Simulation summary

We ran r2SCAN on PtSc6O12 (space group R-3) and found that its mean Bader basin volume (Pt) is 11.3 Å³, its mean Bader basin volume (Sc) is 8.5 Å³ and its mean Bader basin volume (O) is 12.8 Å³.
We ran r2SCAN on KO6SbTi2 (space group C2/c, #15) and found that its mean Bader basin volume (K) is 18.5 Å³, its mean Bader basin volume (Ti) is 8.6 Å³, its mean Bader basin volume (Sb) is 21.9 Å³ and its mean Bader basin volume (O) is 17.8 Å³.
When Ti$_{2}$RhZn (space group P4/mmm) is calculated with r2SCAN, the mean Bader basin volume (Ti) is 10.5 Å³, the mean Bader basin volume (Rh) is 22.2 Å³ and the mean Bader basin volume (Zn) is 16.8 Å³.
When BiVSbO$_{6}$ (space group C2/c) is calculated with r2SCAN+U, the mean Bader basin volume (Bi) is 17.9 Å³, the mean Bader basin volume (V) is 6.9 Å³, the mean Bader basin volume (Sb) is 9.0 Å³ and the mean Bader basin volume (O) is 13.7 Å³.
When Ca$_{3}$AuSb$_{2}$ (space group Pnma) is calculated with r2SCAN+rVV10, the mean Bader basin volume (Ca) is 15.7 Å³, the mean Bader basin volume (Au) is 32.6 Å³ and the mean Bader basin volume (Sb) is 45.0 Å³.
We ran r2SCAN on Sr$_{5}$Ga$_{4}$ (space group C2/m) and found that its mean Bader basin volume (Sr) is 24.3 Å³ and its mean Bader basin volume (Ga) is 43.2 Å³.
When Ba2IrZn3Sn4 (space group P-4m2) is calculated with r2SCAN, the mean Bader basin volume (Ba) is 27.0 Å³, the mean Bader basin volume (Ir) is 27.4 Å³, the mean Bader basin volume (Zn) is 19.3 Å³ and the mean Bader basin volume (Sn) is 27.8 Å³.
We ran r2SCAN on CaCo$_{4}$Zn$_{8}$ (space group I4/mmm) and found that its mean Bader basin volume (Ca) is 12.7 Å³, its mean Bader basin volume (Co) is 13.6 Å³ and its mean Bader basin volume (Zn) is 14.5 Å³.
When BaSrCuGeSi$_{2}$ (space group Fmmm) is calculated with r2SCAN, the mean Bader basin volume (Ba) is 27.0 Å³, the mean Bader basin volume (Sr) is 20.2 Å³, the mean Bader basin volume (Cu) is 20.2 Å³, the mean Bader basin volume (Ge) is 27.8 Å³ and the mean Bader basin volume (Si) is 25.7 Å³.
When Ti5Ta2Mo5 (space group C2/m) is calculated with r2SCAN, the mean Bader basin volume (Ti) is 11.2 Å³, the mean Bader basin volume (Ta) is 20.9 Å³ and the mean Bader basin volume (Mo) is 19.7 Å³.
We ran r2SCAN+rVV10 on pyrite-type PtBi$_{2}$ and found that its mean Bader basin volume (Pt) is 24.0 Å³ and its mean Bader basin volume (Bi) is 26.1 Å³.
When Sr$_{2}$Ir$_{3}$PdSi$_{4}$ (space group P$\bar{4}$m2) is calculated with r2SCAN, the mean Bader basin volume (Sr) is 16.3 Å³, the mean Bader basin volume (Ir) is 24.9 Å³, the mean Bader basin volume (Pd) is 19.1 Å³ and the mean Bader basin volume (Si) is 12.9 Å³.
When C$_{18}$H$_{10}$Cl$_{2}$N$_{2}$O$_{4}$ (space group P2$_{1}$/c) is calculated with r2SCAN+rVV10, the mean Bader basin volume (C) is 9.0 Å³, the mean Bader basin volume (H) is 5.0 Å³, the mean Bader basin volume (O) is 16.9 Å³, the mean Bader basin volume (N) is 14.1 Å³ and the mean Bader basin volume (Cl) is 27.0 Å³.
When Ba$_{3}$Cu$_{2}$Ga$_{3}$ (space group C2/m) is calculated with r2SCAN, the mean Bader basin volume (Ba) is 30.3 Å³, the mean Bader basin volume (Cu) is 20.0 Å³ and the mean Bader basin volume (Ga) is 32.5 Å³.
We ran r2SCAN+rVV10 on P$_{2}$N$_{6}$H$_{10}$S (space group P2$_{1}$/c) and found that its mean Bader basin volume (P) is 4.2 Å³, its mean Bader basin volume (N) is 17.3 Å³, its mean Bader basin volume (H) is 3.3 Å³ and its mean Bader basin volume (S) is 31.8 Å³.
We ran r2SCAN on Ba2SrO3 (space group Fddd) and found that its mean Bader basin volume (Ba) is 24.4 Å³, its mean Bader basin volume (Sr) is 17.7 Å³ and its mean Bader basin volume (O) is 17.5 Å³.